Calculated properties

bismuth zinc titanate (Amm2, no. 38); HSE06+D3; magnetic moment: 0.0 μB/atom
LiAlF4 (P21/c); r²SCAN; magnetic moment: 0.0 μB/atom
NaBC (P63/mmc, no. 194); r²SCAN; magnetic moment: 0.0 μB/atom
Li5Ba2Zr3N7 (lithium barium zirconium nitride) (R3m, no. 160); r²SCAN; magnetic moment: 0.0 μB/atom
TcP (technetium phosphide) (Pnma, no. 62); r²SCAN; magnetic moment: 0.0 μB/atom
KMn5O10 (potassium manganese oxide) (C2/m, no. 12); r2SCAN+U (remark: the magnetic order is undecided); magnetic moment: 0.5 μB/atom
sodium cuprate(III) (C2/m, no. 12); r2SCAN+rVV10; magnetic moment: 0.0 μB/atom
K3Cu3P2 (potassium copper phosphide) (R-3m, no. 166); r2SCAN+rVV10; magnetic moment: 0.0 μB/atom
Li2Mg5Ni3O10 (lithium magnesium nickel oxide) (P1, no. 1); r²SCAN; magnetic moment: 0.0 μB/atom
Hf(TeO3)2 (P21/c, no. 14); GGA-PBE; magnetic moment: 0.0 μB/atom
La4OsI5 (C2/m); r²SCAN; magnetic moment: 0.0 μB/atom
PaNiC2 (protactinium nickel carbide) (P4/nmm, no. 129); r²SCAN; magnetic moment: 0.0 μB/atom
CsNiAuF6 (I-4m2); r2SCAN+U; magnetic moment: 0.0 μB/atom
CuZnFe4O8 (copper zinc iron oxide) (Cm, no. 8); r2SCAN+U; magnetic moment: 0.0 μB/atom [measured: Cu0.5Zn0.5Fe2O4 (alloy, Fd-3m): saturation moment per atom = 0.671 μB]
MgTi2CrPt4 (I4/mmm); r²SCAN; magnetic moment: 0.3 μB/atom
Sb2Se2S (R-3m); r2SCAN+rVV10; magnetic moment: 0.0 μB/atom
Cs4CoNiP4 (cesium cobalt nickel phosphide) (C2/m, no. 12); r2SCAN+rVV10; magnetic moment: 0.0 μB/atom
elpasolite Rb2NaCoF6; r2SCAN+U; magnetic moment: 0.0 μB/atom
dipotassium oxalate (Pbam, no. 55); r2SCAN+rVV10; magnetic moment: 0.0 μB/atom
intermetallic BaMgGa (Pnma, no. 62); GGA-PBE; magnetic moment: 0.0 μB/atom
silver orthovanadate (I-42m, no. 121); r2SCAN+U; magnetic moment: 0.0 μB/atom
CaGd4O4(BO3)2 (P-1); r²SCAN; magnetic moment: 0.0 μB/atom
Rb2KInF6 (I4/m); GGA-PBE; magnetic moment: 0.0 μB/atom
CsAu2As (P4/nmm); r2SCAN+rVV10; magnetic moment: 0.0 μB/atom
YbCuBi (P63mc); r²SCAN; magnetic moment: 0.0 μB/atom
Bi2ScTe3Cl3 (R-3, no. 148); r2SCAN+rVV10; magnetic moment: 0.0 μB/atom
LuY3O6 (lutetium yttrium oxide) (R-3, no. 148); r²SCAN; magnetic moment: 0.0 μB/atom
MnFe3CoB5 (manganese iron cobalt boride) (P21/m, no. 11); r²SCAN; magnetic moment: 0.0 μB/atom
Sm2Lu2BiSb (samarium lutetium bismuth antimonide) (I4mm, no. 107); r²SCAN (remark: 4f moments left out; the magnetic order is undecided); magnetic moment: 0.2 μB/atom
KGaSe2 (potassium gallium selenide) (I-42d, no. 122); r2SCAN+rVV10; magnetic moment: 0.0 μB/atom
Li5FeN3 (lithium iron nitride) (C2/m, no. 12); r²SCAN; magnetic moment: 0.0 μB/atom
LiAgAl2S4 (I-4); r2SCAN+rVV10; magnetic moment: 0.0 μB/atom